DFT results

Calculations on Ag4Zn2Ga in Cmmm with DFT-r2SCAN yield a colour CIELAB (L*) of 83, a colour CIELAB (a*) of -1, a colour CIELAB (b*) of -3 and a colour CIELAB (C*) of 3. Calculations on Na3GaCr3O8 in R-3m with r2SCAN+U yield a site moments (Cr) of 2.27 μB. Calculations on AuPt2Mg in I4/mmm with DFT-r2SCAN yield a mean Bader charge (Mg) of 1.66 e, a mean Bader charge (Pt) of -0.63 e and a mean Bader charge (Au) of -0.40 e. Calculations on zinc orthotellurate (Zn3TeO6) in P21/c with r2SCAN shifted to the HSE06 gap yield a refractive index at 589 nm (nearly perpendicular to the ab plane) of 2.03, a refractive index at 589 nm (at 7° from a) of 2.04 and a refractive index at 589 nm (along b) of 2.04. With r2SCAN shifted to the HSE06 gap, we obtain for ZrNbP3O12 in R3c a refractive index at long wavelengths of 1.73, an electronic permittivity of 3.00, a refractive index at 589 nm of 1.77, a birefringence at long wavelengths of 0.013, a birefringence at 589 nm of 0.015 and a Abbe number of 28. Calculations on BiIn3Au4Ba2 in P-4m2 with DFT-r2SCAN yield a mean Bader charge (Ba) of 1.35 e, a mean Bader charge (Au) of -0.97 e, a mean Bader charge (In) of 0.40 e and a mean Bader charge (Bi) of 0.00 e. With DFT-r2SCAN, we obtain for BiGdO3 in R-3 a hole mass (in the ab plane) of 1.9 m_e and a hole mass (along c) of 21 m_e. With DFT-r2SCAN, we obtain for VTaS in P21/c a quadrupole coupling size (V) of 3.31 MHz, a highest NQR line (V) of 0.702 MHz, a field gradient Vzz (S) of -2.60 ×10²¹ V/m², a field gradient's asymmetry (S) of 0.77, a quadrupole coupling size (S) of 4.37 MHz and a highest NQR line (S) of 2.39 MHz. Calculations on CaMgAg in Pnma with DFT-r2SCAN yield a mean Bader charge (Ca) of 1.34 e, a mean Bader charge (Mg) of 1.14 e and a mean Bader charge (Ag) of -2.48 e. Calculations on dicalcium manganate (Ca2MnO4) in Pbam with r2SCAN+U yield a magnetic moment of 0.00 μB/atom. Calculations on Ti2NbAuN in P4/mmm with DFT-r2SCAN yield a site moments (Nb) of 0.10 μB. With r2SCAN+U+rVV10, we obtain for Al2VCl8 in C2/c a shear modulus of 7.5 GPa, a Young's modulus of 18.7 GPa, a Poisson ratio of 0.25, a density of 2.34 g/cm³, a hydrostatic bulk modulus of 11.4 GPa and a universal anisotropy index of 1.9.